Task: estimate the rev-vdW-DF2 result for a 6-atom Mn cluster on Si(111), with one CH3 on each top Si atom (unreacted with the surface) (remark: the same calculation in r2SCAN+rVV10 missed its lab check; may include a change of the surface itself; rests on an intact structure that is metastable against reacting with the surface; the program warned about an electronic state; its magnetic state differs between methods; the flat form isn't level).
Answer: energy of the heaped or upright form relative to the flat-lying form -0.77 eV

Q: What does DFT-PBEsol give for a 3-atom Sb cluster on the bare RuAl(110) surface (prior to any reaction with the substrate) (remark: the same calculation in r2SCAN+rVV10 missed its lab check)?
A: The energy of the heaped or upright form relative to the flat-lying form is 2.70 eV.

Task: estimate the r²SCAN+rVV10 result for a 5-atom Ni cluster on hydroxylated monoclinic HfO2(-111), with 2.3 terminal OH and 2.3 bridging OH per nm² (unreacted with the surface) (remark: this method missed its lab check).
Answer: energy of the heaped or upright form relative to the flat-lying form -0.09 eV

Q: What does DFT-PBEsol give for Fe_2 cluster on monolayer MoSe₂ (prior to any reaction with the substrate) (remark: the same calculation in r2SCAN+rVV10 missed its lab check; rests on an intact structure that is metastable against reacting with the surface; the flat form isn't level)?
A: The energy of the heaped or upright form relative to the flat-lying form is 0.16 eV.

Task: estimate the r²SCAN+rVV10 result for the Sn_n cluster (n = 4) on a clean wurtzite ZnO(101̄0) slab (prior to any reaction with the substrate) (remark: this method missed its lab check).
Answer: energy of the heaped or upright form relative to the flat-lying form 0.81 eV

Task: estimate the r²SCAN+rVV10 result for 2-atom Pt nucleus on a Rh(111) substrate (prior to any reaction with the substrate) (remark: this method missed its lab check; the slab's magnetism may be an artefact).
Answer: energy of the heaped or upright form relative to the flat-lying form 2.42 eV

Task: estimate the RPBE result for Zn_5 on O-terminated TiN(111), O filling every site of the next N layer (prior to any reaction with the substrate) (remark: the same calculation in r2SCAN+rVV10 missed its lab check; a larger cell may hold a lower, longer shape; an idealized termination).
Answer: energy of the heaped or upright form relative to the flat-lying form 0.84 eV

Task: estimate the r²SCAN+rVV10 result for 2-atom Mg nucleus on an Al(111) substrate (prior to any reaction with the substrate) (remark: this method missed its lab check).
Answer: energy of the heaped or upright form relative to the flat-lying form 0.98 eV

Task: estimate the DFT-PBEsol result for a 6-atom Re cluster on the bare TaC(100) surface (prior to any reaction with the substrate) (remark: the same calculation in r2SCAN+rVV10 missed its lab check).
Answer: energy of the heaped or upright form relative to the flat-lying form 0.36 eV

Q: What does r²SCAN+rVV10 give for a supported bismuth cluster of 6 atoms on uncovered CoSi₂(111) (Si-Co-Si trilayer-terminated) (prior to any reaction with the substrate) (remark: this method missed its lab check; a larger cell may hold a lower, longer shape)?
A: The energy of the heaped or upright form relative to the flat-lying form is 1.83 eV.

Task: estimate the r²SCAN+rVV10 result for a 6-atom Fe cluster on monolayer 1T-PtSe2 (unreacted with the surface) (remark: this method missed its lab check; a larger cell may hold a lower, longer shape; rests on an intact structure that is metastable against reacting with the surface; the flat form may be barely stable, or a saddle; the flat form isn't level).
Answer: energy of the heaped or upright form relative to the flat-lying form -0.19 eV

Task: estimate the RPBE result for 3-atom Fe nucleus on a Cu(111) substrate (prior to any reaction with the substrate) (remark: the same calculation in r2SCAN+rVV10 missed its lab check).
Answer: energy of the heaped or upright form relative to the flat-lying form 1.09 eV

Task: estimate the DFT-PBEsol result for a 4-atom Sn cluster on the bare TiC(100) surface (prior to any reaction with the substrate) (remark: the same calculation in r2SCAN+rVV10 missed its lab check).
Answer: energy of the heaped or upright form relative to the flat-lying form 2.32 eV

Q: What does r²SCAN+rVV10 give for a cluster of 6 manganese atoms on an octahedrally coordinated (1T) HfS₂ monolayer (prior to any reaction with the substrate) (remark: this method missed its lab check; the flat form isn't level)?
A: The energy of the heaped or upright form relative to the flat-lying form is -0.55 eV.

Task: estimate the HSE06+D3(BJ)//r²SCAN+rVV10 result for a 6-atom Ni cluster on the bare GaN(101̄0) surface (prior to any reaction with the substrate) (remark: the same calculation in r2SCAN+rVV10 missed its lab check; the program warned about an electronic state; the flat form isn't level).
Answer: energy of the heaped or upright form relative to the flat-lying form 0.26 eV

Task: estimate the rev-vdW-DF2 result for a 4-atom Ag cluster on the β-Si₃N₄(101̄0) surface terminated by 4.5 NH₂ and 4.5 NH per nm² (prior to any reaction with the substrate) (remark: the same calculation in r2SCAN+rVV10 missed its lab check).
Answer: energy of the heaped or upright form relative to the flat-lying form 0.42 eV

Task: estimate the r²SCAN+rVV10 result for a 3-atom Bi cluster on monolayer 1T-SnS2 (unreacted with the surface) (remark: this method missed its lab check).
Answer: energy of the heaped or upright form relative to the flat-lying form 1.04 eV

Task: estimate the rev-vdW-DF2 result for cobalt cluster (n = 4) on a bare monoclinic-phase ZrO₂(1̄11) substrate (prior to any reaction with the substrate) (remark: the same calculation in r2SCAN+rVV10 missed its lab check).
Answer: energy of the heaped or upright form relative to the flat-lying form -0.30 eV

Task: estimate the DFT-PBEsol result for a 6-atom bismuth cluster supported on bare β-Mo₂N(001) (prior to any reaction with the substrate) (remark: the same calculation in r2SCAN+rVV10 missed its lab check; a larger cell may hold a lower, longer shape).
Answer: energy of the heaped or upright form relative to the flat-lying form 2.01 eV

Q: What does r²SCAN+rVV10 give for a 3-atom Fe cluster on the bare RuO₂(110) surface (prior to any reaction with the substrate) (remark: this method missed its lab check; rests on an intact structure that is metastable against reacting with the surface; the slab's magnetism may be an artefact)?
A: The energy of the heaped or upright form relative to the flat-lying form is 1.97 eV.

Task: estimate the DFT-PBEsol result for Mn_4 cluster on the clean W-terminated WC(0001) surface (prior to any reaction with the substrate) (remark: the same calculation in r2SCAN+rVV10 missed its lab check).
Answer: energy of the heaped or upright form relative to the flat-lying form 1.17 eV

Task: estimate the rev-vdW-DF2 result for Zn_4 cluster on monolayer WS₂ (prior to any reaction with the substrate) (remark: the same calculation in r2SCAN+rVV10 missed its lab check).
Answer: energy of the heaped or upright form relative to the flat-lying form -0.10 eV

Task: estimate the DFT-PBEsol result for a 3-atom Nb cluster on a free monolayer of MoS2, with one top S in 16 missing (unreacted with the surface) (remark: the same calculation in r2SCAN+rVV10 missed its lab check; rests on an intact structure that is metastable against reacting with the surface; the flat form isn't level).
Answer: energy of the heaped or upright form relative to the flat-lying form 0.63 eV

Task: estimate the DFT-PBEsol result for a Ni cluster with 4 atoms on θ-TaN(0001), the next N sites being fully occupied by NH (prior to any reaction with the substrate) (remark: the same calculation in r2SCAN+rVV10 missed its lab check; rests on an intact structure that is metastable against reacting with the surface; the flat form may be barely stable, or a saddle; an idealized termination).
Answer: energy of the heaped or upright form relative to the flat-lying form 0.00 eV

Task: estimate the rev-vdW-DF2 result for the Sn_n cluster (n = 3) on a 4H-SiC(0001) slab with all top Si atoms singly H-terminated (prior to any reaction with the substrate) (remark: the same calculation in r2SCAN+rVV10 missed its lab check).
Answer: energy of the heaped or upright form relative to the flat-lying form 0.02 eV